{"compound": "Rh3Co2", "space_group": "Cmmm, no. 65", "method": "GGA-PBEsol", "density of states within about 0.2 eV of the Fermi energy [states/eV per atom]": 1.329, "near-EF spin polarization [%]": 6.02, "G_Hill [GPa]": 125.8, "Young's modulus E in the Hill approximation [GPa]": 324.2, "highest spin magnetic moment among all atomic sites [μ_B]": 1.763, "polycrystalline Poisson's ratio ν (Hill average)": 0.288}
{"compound": "AgAuSn", "space_group": "F-43m, no. 216", "method": "GGA-PBEsol", "density of states within about 0.2 eV of the Fermi energy [states/eV per atom]": 0.369, "mean Fermi speed [10⁵ m/s]": 11.13, "G_Hill [GPa]": 7.14, "Young's modulus E in the Hill approximation [GPa]": 20.86, "elastic tensor component C11 [GPa]": 95.49, "elastic tensor component C12 [GPa]": 87.10}
{"compound": "Ba2Cu2PAs", "space_group": "P-6m2", "method": "rSCAN", "density of states within about 0.2 eV of the Fermi energy [states/eV per atom]": 0.106}
{"compound": "Cr3IrN", "space_group": "Pm-3m", "method": "LDA (VWN)", "density of states within about 0.2 eV of the Fermi energy [states/eV per atom]": 1.335, "highest spin magnetic moment among all atomic sites [μ_B]": 0.000}
{"compound": "TaHf6", "space_group": "I4/mmm, no. 139", "method": "r²SCAN", "remark": "doubtful", "density of states within about 0.2 eV of the Fermi energy [states/eV per atom]": 1.402}
{"compound": "MnIr2Si", "space_group": "Fm-3m", "method": "r²SCAN", "density of states within about 0.2 eV of the Fermi energy [states/eV per atom]": 0.282, "mean Fermi speed [10⁵ m/s]": 4.875, "near-EF spin polarization [%]": 99.81, "highest spin magnetic moment among all atomic sites [μ_B]": 3.830}
{"compound": "PtPd2Zn6", "space_group": "C2/m", "system": "-2.25% biaxial strain in the (001) plane, other dimensions held", "method": "HSE06", "density of states within about 0.2 eV of the Fermi energy [states/eV per atom]": 0.209, "strain energy [meV/atom]": 13.77, "mean in-plane stress σ∥ (positive = tensile) [GPa]": -7.213}
{"compound": "Hf2CoCu3Al2", "space_group": "P3m1", "system": "-1.6% uniaxial strain along [11-20]", "method": "r²SCAN", "density of states within about 0.2 eV of the Fermi energy [states/eV per atom]": 0.478, "strain energy [meV/atom]": 2.507, "σ (uniaxial, tension positive) [GPa]": -3.406}